{"formula": "perovskite BaTiO3 with 2 Al for Ti and 1 O vacancy in 8 formula units", "case": "lowest arrangement found, stress-free, space group P4mm, pseudocubic axes a ≤ b ≤ c", "xc": "PBEsol on r²SCAN+rVV10 geometries", "remark": "not checked against measurements", "average Born effective charge of Al along the a axis [e]": 4.19, "site-averaged b-axis Born effective charge of aluminum [e]": 4.19, "mean Born effective charge Z*cc of Al [e]": 2.16, "average Born effective charge of O along the a axis [e]": -2.98, "site-averaged b-axis Born effective charge of oxygen [e]": -2.98, "mean Born effective charge Z*cc of O [e]": -2.66}
{"formula": "rutile TiO2 with 1 Al for Ti and 1 F for O in 8 formula units", "case": "lowest arrangement found, (001) film at 0% biaxial strain, space group Cm, the ideal rutile cell's axes a ≤ b", "xc": "PBEsol on r²SCAN+rVV10 geometries", "remark": "not checked against measurements", "average Born effective charge of Al along the a axis [e]": 3.59, "site-averaged b-axis Born effective charge of aluminum [e]": 3.59, "mean Born effective charge Z*cc of Al [e]": 3.85, "average Born effective charge of Ti along the a axis [e]": 5.77, "site-averaged b-axis Born effective charge of titanium [e]": 5.77, "mean Born effective charge Z*cc of Ti [e]": 6.90}
{"formula": "perovskite-type SrTiO3/LaAlO3 superlattice with (110) interfaces", "case": "1 and 1 cation planes in turn, stress-free, space group Pmma, pseudocubic axes a ≤ b", "xc": "PBEsol on r²SCAN+rVV10 geometries", "remark": "not checked against measurements", "average Born effective charge of Al along the a axis [e]": 3.83, "site-averaged b-axis Born effective charge of aluminum [e]": 3.83, "mean Born effective charge Z*cc of Al [e]": 2.99, "average Born effective charge of Ti along the a axis [e]": 5.42, "site-averaged b-axis Born effective charge of titanium [e]": 5.42, "mean Born effective charge Z*cc of Ti [e]": 6.69}
{"formula": "perovskite (SrTiO3)_8 containing 6 Sr-site Y and 6 Ti-site Al", "case": "one quasi-random atomic arrangement, vanishing stress tensor, symmetry Pm, pseudo-cubic axes a, b, c from shortest to longest", "xc": "PBEsol on r²SCAN+rVV10 geometries", "remark": "not checked against measurements", "average Born effective charge of Al along the a axis [e]": 2.93, "site-averaged b-axis Born effective charge of aluminum [e]": 3.22, "mean Born effective charge Z*cc of Al [e]": 3.23, "average Born effective charge of Ti along the a axis [e]": 6.44, "site-averaged b-axis Born effective charge of titanium [e]": 5.33, "mean Born effective charge Z*cc of Ti [e]": 4.90}